{"formula": "(110) monoclinic ZnMgSi2O6 surface", "sg": "C2/c", "case": "12.9 Å slab", "xc": "HSE", "average nearest-neighbour interatomic distance [Å]": 1.685, "slab thickness between the outermost nuclei [Å]": 12.59, "shortest interatomic distance [Å]": 1.578}
{"formula": "(101) tetragonal Ga3Nb5 surface", "sg": "I4/mcm", "case": "6.8 Å slab", "xc": "r²SCAN", "average nearest-neighbour interatomic distance [Å]": 2.665, "slab thickness between the outermost nuclei [Å]": 5.600, "shortest interatomic distance [Å]": 2.545}
{"formula": "(100) monoclinic Ni5Pt2 surface", "sg": "C2/m", "case": "4.0 Å slab", "xc": "GGA-PBEsol", "average nearest-neighbour interatomic distance [Å]": 2.415, "slab thickness between the outermost nuclei [Å]": 3.140, "shortest interatomic distance [Å]": 2.329}
{"formula": "Ti2ZnAl3", "sg": "Cmmm", "case": "(100) surface, 3.8 Å film", "xc": "r²SCAN", "average nearest-neighbour interatomic distance [Å]": 2.699, "slab thickness between the outermost nuclei [Å]": 1.991, "shortest interatomic distance [Å]": 2.671}
{"formula": "Fe2PtPdNi2", "sg": "P4/mmm", "case": "(101) surface, 10.2 Å film", "xc": "r²SCAN", "average nearest-neighbour interatomic distance [Å]": 2.465, "slab thickness between the outermost nuclei [Å]": 8.914, "shortest interatomic distance [Å]": 2.358}
{"formula": "(10-10) rhombohedral Al2Mo3Ti3 surface", "sg": "R32", "case": "4.1 Å slab", "xc": "r²SCAN", "average nearest-neighbour interatomic distance [Å]": 2.489, "slab thickness between the outermost nuclei [Å]": 2.699, "shortest interatomic distance [Å]": 2.386}
{"formula": "Gd2AgZn", "sg": "P4/mmm", "case": "(110) surface, 10.1 Å film", "xc": "GGA-PBEsol", "average nearest-neighbour interatomic distance [Å]": 2.996, "slab thickness between the outermost nuclei [Å]": 7.666, "shortest interatomic distance [Å]": 2.983}
{"formula": "HfFeP", "sg": "Pnma", "case": "(100) surface, 12.4 Å film", "xc": "r²SCAN", "average nearest-neighbour interatomic distance [Å]": 2.353, "slab thickness between the outermost nuclei [Å]": 11.84, "shortest interatomic distance [Å]": 2.129}
{"formula": "PuOCl", "sg": "P4/nmm", "case": "(100) surface, 5.9 Å film", "xc": "GGA-PBEsol", "average nearest-neighbour interatomic distance [Å]": 2.458, "slab thickness between the outermost nuclei [Å]": 3.905, "shortest interatomic distance [Å]": 2.182}
{"formula": "(11-20) rhombohedral ZnPt2Rh surface", "sg": "R-3m", "case": "9.6 Å slab", "xc": "r²SCAN", "average nearest-neighbour interatomic distance [Å]": 2.605, "slab thickness between the outermost nuclei [Å]": 8.447, "shortest interatomic distance [Å]": 2.529}
{"formula": "Mg4NiCu2", "sg": "R-3m", "case": "(0001) surface, 14.0 Å film", "xc": "r²SCAN", "average nearest-neighbour interatomic distance [Å]": 2.596, "slab thickness between the outermost nuclei [Å]": 12.27, "shortest interatomic distance [Å]": 2.553}
{"formula": "(11-20) rhombohedral PdSrF6 surface", "sg": "R-3m", "case": "10.9 Å slab", "xc": "HSE", "average nearest-neighbour interatomic distance [Å]": 1.991, "slab thickness between the outermost nuclei [Å]": 10.00, "shortest interatomic distance [Å]": 1.888}
{"formula": "CaPdZnGa", "sg": "R3m", "case": "(11-20) surface, 6.5 Å film", "xc": "r²SCAN", "average nearest-neighbour interatomic distance [Å]": 2.612, "slab thickness between the outermost nuclei [Å]": 4.896, "shortest interatomic distance [Å]": 2.490}
{"formula": "(101) tetragonal Ga4V2Sc surface", "sg": "I4/mmm", "case": "8.0 Å slab", "xc": "r²SCAN", "average nearest-neighbour interatomic distance [Å]": 2.562, "slab thickness between the outermost nuclei [Å]": 6.522, "shortest interatomic distance [Å]": 2.345}
{"formula": "(10-11) hexagonal Pt6CaB2 surface", "sg": "P6/mmm", "case": "7.2 Å slab", "xc": "r²SCAN", "average nearest-neighbour interatomic distance [Å]": 2.218, "slab thickness between the outermost nuclei [Å]": 5.402, "shortest interatomic distance [Å]": 2.085}
{"formula": "Al3RuNb2", "case": "(10-10)-oriented slab, ~13 Å thick, indexed on the ordered crystal's axes, outermost Al replaced by Ti", "xc": "GGA-PBEsol", "average nearest-neighbour interatomic distance [Å]": 2.592, "z_max − z_min of the atomic positions [Å]": 12.06, "nearest-neighbour distance from a substitution site to the rest of the slab [Å]": 2.411}